First-principles data

Within optB86b-vdW, AbA/BcB/CaC/AbA/BcB-stacked 5L WSe₂ (stacking notation starts at the bottom, capitals mark anions) (remark: not checked against measurements) is found to have a vacuum-aligned VBM (upper-side vacuum) of -5.128 eV and a CBM energy referenced to the top-surface vacuum level of -4.080 eV. Within DFT-LDA, a 5-layer stack of MoS2 in AbA BcB CbC BaB AcA stacking (stacking notation starts at the bottom, capitals mark anions) (remark: not checked against measurements) is found to have a vacuum-aligned VBM (upper-side vacuum) of -5.536 eV and a CBM energy referenced to the top-surface vacuum level of -4.768 eV. Within r²SCAN, the SnS-type SnTe monolayer (zigzag strain: +4%, armchair axis: fixed, ions relaxed, initial structure: polar) (remark: not checked against measurements) is found to have a vacuum-aligned VBM (upper-side vacuum) of -4.667 eV and a CBM energy referenced to the top-surface vacuum level of -3.514 eV. Within rev-vdW-DF2, a parallel bilayer of CdI2-type CaCl2 on InSe in AbbA BcA stacking (sites labeled bottom to top, uppercase for anions and lowercase for cations, strained to the same lattice parameter) (remark: not checked against measurements) is found to have a vacuum-aligned VBM (upper-side vacuum) of -6.015 eV and a CBM energy referenced to the top-surface vacuum level of -4.545 eV. Within optB86b-vdW, a 4-layer stack of BN in Ab Bc Cb Ba stacking (stacking notation starts at the bottom, capitals mark anions) (remark: not checked against measurements) is found to have a vacuum-aligned VBM (upper-side vacuum) of -5.721 eV and a CBM energy referenced to the top-surface vacuum level of -1.582 eV. Within rev-vdW-DF2, bilayer α-In₂Se₃ with AcBbA BcCaB stacking (tetrahedral sides facing each other) (under +2% biaxial strain, stacking listed bottom to top, anions in uppercase) (remark: not checked against measurements; a layer's own planes slip at some shifts, so it may keep its form only by symmetry) is found to have a vacuum-aligned VBM (upper-side vacuum) of -6.569 eV and a CBM energy referenced to the top-surface vacuum level of -6.150 eV. Within HSE06 on r²SCAN+rVV10 geometries, monolayer ZrSe₂ on monolayer GaSe in antiparallel AbbA CbA stacking (sites labeled bottom to top, uppercase for anions and lowercase for cations, strained to the same lattice parameter) (remark: not checked against measurements) is found to have a valence band edge E_v at the zone centre relative to the vacuum above the top surface of -6.148 eV, a proportion of the valence-band-edge state localised in layer 1 from the bottom of 0.00 %, a proportion of the valence-band-edge state localised in layer 2 from the bottom of 100 %, a M-valley conduction band edge E_c relative to the vacuum level on the upper side of -5.041 eV, a proportion of the conduction-band-edge state localised in layer 1 from the bottom of 1 % and a proportion of the conduction-band-edge state localised in layer 2 from the bottom of 99 %. a heterostructure of monolayer MoSe₂ on polar monolayer CuBiP₂Se₆ (2×2 on 1×1 supercell, polar layer strained to match, polarization pointing away from MoSe₂, which sits on the Cu-free side) was studied in rev-vdW-DF2 (remark: not checked against measurements), where its vacuum-aligned VBM (upper-side vacuum) equals -5.534 eV and its CBM energy referenced to the top-surface vacuum level equals -4.826 eV.